DFT results

PET-OMat-S (machine-learned potential) gives hexagonal LuNiPb (P6$_{3}$mc) a volume of 21 Å³/atom.
PBEsol predicts that Sr2BiSbO4BrCl (Pm) (at 8 GPa) has a volume of 19 Å³/atom.